Computed values

RPBE//rev-vdW-DF2 run on HCHO* → CH₂* + O* on Ru(0001) precovered with 1.3 hfac nm⁻², 1.59 nm² cell, hfac: hexafluoroacetylacetonate (remark: any barrier to entering the layer is left out) finished: energy of the activated complex relative to the reactant in the gas phase = 0.36 eV
optB88-vdW//rev-vdW-DF2 run on the reaction Si2Cl6* → 2 SiCl3* on Si-terminated IrSi(011) (axes b < a < c) precovered with 19.1 Ir per nm², 1.57 nm² cell (remark: the same calculation in rev-vdW-DF2 missed its lab check on clean surfaces' barriers; DFT didn't follow the whole path; the saddle is mainly another motion than the bond's breaking) finished: energy of the activated complex relative to the reactant in the gas phase = -0.28 eV
r²SCAN+rVV10//rev-vdW-DF2 run on SiH₃N(CH₃)₂* → SiH₂N(CH₃)₂* + H* on the Ni-terminated δ-Ni₂Si(100) surface (b < a < c setting) with 5.7 Cl/nm² preadsorbed, surface cell area 1.05 nm² (remark: the same calculation in rev-vdW-DF2 missed its lab check on clean surfaces' barriers; the layer rearranges into a higher form than its reference, and a lower one may exist) finished: energy of the activated complex relative to the reactant in the gas phase = -2.03 eV, ΔΔE_TS (covered − clean, each vs. gas phase) = 0.40 eV
rev-vdW-DF2 run on Ni(iPr-amd)2* → Ni(CH₃CH(CH₂)NC(CH₃)NCH(CH₃)CH₃)(iPr-amd)* + H* on Al/Ni-terminated NiAl(110) precovered with 2.4 CH₃ per nm², 1.64 nm² cell, iPr-amd: N,N'-diisopropylacetamidinate (remark: this method missed its lab check on clean surfaces' barriers; any barrier to entering the layer is left out; DFT didn't follow the whole path) finished: energy of the activated complex relative to the reactant in the gas phase = -1.39 eV
rev-vdW-DF2 run on reaction chd* → cyclo[CH2CHCHCHCHCH]* + H* on Rh(111) precovered with 1.9 (EtCp) per nm², 1.57 nm² cell, chd: 1,3-cyclohexadiene (remark: this method missed its lab check on clean surfaces' barriers; any barrier to entering the layer is left out) finished: energy of the activated complex relative to the reactant in the gas phase = -1.70 eV
RPBE//rev-vdW-DF2 run on reaction Mo(C6H6)2* → Mo(cyclo[CCHCHCHCHCH])(C6H6)* + H* on Mo/Si-terminated tetragonal MoSi2(110) finished: energy of the activated complex relative to the reactant in the gas phase = 0.91 eV
optB88-vdW//rev-vdW-DF2 run on adsorbed HCOOH splitting into adsorbed HCO and OH on Ir(211) predosed with 1.6 (EtCp) per nm², surface cell area 1.82 nm² (remark: the same calculation in rev-vdW-DF2 missed its lab check on clean surfaces' barriers; any barrier to entering the layer is left out) finished: energy of the activated complex relative to the reactant in the gas phase = -0.57 eV
optB88-vdW//rev-vdW-DF2 run on SiI₃OH* dissociation to SiI₃* + OH* on Mo₅Si₃(110)-Si (remark: the same calculation in rev-vdW-DF2 missed its lab check; the path may rise further; only an estimate, as no saddle converged) finished: energy of the activated complex relative to the reactant in the gas phase = -0.89 eV
optB88-vdW//rev-vdW-DF2 run on Cu(dmap)2* → Cu(CH₃N(CH₃)CH₂CH(CH₂)O)(dmap)* + H* on the Al-terminated θ-CuAl₂(001) slab precovered with 2.7 adsorbed CH₃CH(CH₂)CH₃ per nm², 1.83 nm² cell, dmap: 1-dimethylamino-2-propoxide (remark: the same calculation in rev-vdW-DF2 missed its lab check on clean surfaces' barriers; the surface itself rearranges; the layer rearranges into a higher form than its reference, and a lower one may exist; the search may have missed a lower arrangement of the layer; any barrier to entering the layer is left out) finished: energy of the activated complex relative to the reactant in the gas phase = -2.71 eV
r²SCAN+rVV10//rev-vdW-DF2 run on H₂O* → OH* + H* on Mo(321) precovered with 3.6 N(CH₃)₂/nm², surface cell area 1.11 nm² (remark: the same calculation in rev-vdW-DF2 missed its lab check on clean surfaces' barriers; any barrier to entering the layer is left out) finished: energy of the activated complex relative to the reactant in the gas phase = -0.31 eV
optB88-vdW//rev-vdW-DF2 run on the reaction WOF4* → WF4* + O* on Si-terminated tetragonal WSi2(112) precovered with 18.5 W per nm², 1.24 nm² cell (remark: the same calculation in rev-vdW-DF2 missed its lab check on clean surfaces' barriers; the barrier may be too high, as the path starts above the reactants' lowest state; the surface itself rearranges; the layer is metastable; further bonds break past the saddle) finished: energy of the activated complex relative to the reactant in the gas phase = -4.61 eV
rev-vdW-DF2 run on SiH₂I₂* dissociation to SiH₂I* and I* on the Ni/Si-terminated NiSi(111) surface at a preadsorbed CO coverage of 8.6 nm⁻², surface cell area 1.16 nm² (remark: this method missed its lab check on clean surfaces' barriers; the layer rearranges into a higher form than its reference, and a lower one may exist) finished: energy of the activated complex relative to the reactant in the gas phase = 1.56 eV
optB88-vdW//rev-vdW-DF2 run on elementary step Ti(CH₃)Cl₃* → TiCl₃* + CH₃* on the Si-terminated C54-TiSi₂(111) slab bearing 17.6 Ti per nm², surface cell area 1.36 nm² (remark: the same calculation in rev-vdW-DF2 missed its lab check on clean surfaces' barriers) finished: energy of the activated complex relative to the reactant in the gas phase = -4.78 eV
optB88-vdW//rev-vdW-DF2 run on elementary step SiH₂I₂* → SiH₂I* + I* on CoSi(100) (Co/Si termination) precovered with 5.1 I nm⁻², surface cell area 1.17 nm² (remark: the same calculation in rev-vdW-DF2 missed its lab check on clean surfaces' barriers; the layer rearranges into a higher form than its reference, and a lower one may exist; the search may have missed a lower arrangement of the layer; any barrier to entering the layer is left out; only an estimate, as no saddle converged) finished: energy of the activated complex relative to the reactant in the gas phase = 0.97 eV
optB88-vdW//rev-vdW-DF2 run on the reaction Al(CH3)2F* → Al(CH3)F* + CH3* on Pt(111) (remark: the same calculation in rev-vdW-DF2 missed its lab check; further bonds break past the saddle) finished: energy of the activated complex relative to the reactant in the gas phase = -2.25 eV
optB88-vdW//rev-vdW-DF2 run on decomposition of Si₂H₆* to SiH₃SiH₂* + H* over silicon-terminated Mo₃Si(110) with preadsorbed oxygen (17.0 atoms/nm²), surface cell area 1.35 nm² (remark: the same calculation in rev-vdW-DF2 missed its lab check on clean surfaces' barriers; the layer has a lower arrangement that the search missed; the barrier may be too high, as the path starts above the reactants' lowest state; the surface itself rearranges; counts from the reactant's rearranged layer; the top may be too high, as its layer is in a higher form than the reactant's; the search may have missed a lower arrangement of the layer; may include a further rebuilding of the surface) finished: energy of the activated complex relative to the reactant in the gas phase = 3.68 eV
rev-vdW-DF2 run on reaction CH4* → CH3* + H* on Ru/Si-terminated CsCl-type RuSi(110) precovered with 8.2 CH3 per nm², surface cell area 0.97 nm² (remark: this method missed its lab check on clean surfaces' barriers; the barrier may be too high, as the path starts above the reactants' lowest state; the surface itself rearranges; the layer rearranges into a higher form than its reference, and a lower one may exist) finished: energy of the activated complex relative to the reactant in the gas phase = 1.85 eV, ΔΔE_TS (covered − clean, each vs. gas phase) = 0.97 eV
r²SCAN+rVV10//rev-vdW-DF2 run on the reaction SiH2Cl2* → SiHCl2* + H* on Si-terminated NbSi2(10-12) precovered with 7.8 CH3O per nm², 1.53 nm² cell (remark: the same calculation in rev-vdW-DF2 missed its lab check on clean surfaces' barriers; the saddle has no imaginary mode on a rigid slab; the surface itself rearranges; the layer rearranges into a higher form than its reference, and a lower one may exist) finished: energy of the activated complex relative to the reactant in the gas phase = 1.21 eV
r²SCAN+rVV10//rev-vdW-DF2 run on reaction AlH3(N(CH3)3)* → AlH3* + N(CH3)3* on Al-terminated γ-TiAl(110) precovered with 8.8 CH3 per nm², surface cell area 1.37 nm² (remark: the same calculation in rev-vdW-DF2 missed its lab check on clean surfaces' barriers; the surface itself rearranges; counts from the reactant's rearranged layer; the search may have missed a lower arrangement of the layer; may include a further rebuilding of the surface; the layer is metastable; only an estimate, as no saddle converged; the slab's lower magnetic state isn't used) finished: energy of the activated complex relative to the reactant in the gas phase = -0.95 eV, ΔΔE_TS (covered − clean, each vs. gas phase) = 0.07 eV
optB88-vdW//rev-vdW-DF2 run on splitting of Ta(CH₃)₃Cl₂* into Ta(CH₃)₂Cl₂* and CH₃* on the aluminum-terminated (110) face of Al₃Ta already carrying 17.2 adsorbed hydrogen atoms per square nanometer, surface cell area 1.4 nm² (remark: the same calculation in rev-vdW-DF2 missed its lab check on clean surfaces' barriers; the surface itself rearranges; the layer rearranges into a higher form than its reference, and a lower one may exist; the search may have missed a lower arrangement of the layer; may include a further rebuilding of the surface; any barrier to entering the layer is left out; only an estimate, as no saddle converged; DFT didn't follow the whole path) finished: energy of the activated complex relative to the reactant in the gas phase = 0.22 eV